Simulation summary

tetragonal KGaF4 (potassium tetrafluorogallate) in No. 123; HSE; ρ 3.327 g/cm³; average distance from the K site to its 8 nearest neighbors 3.004 Å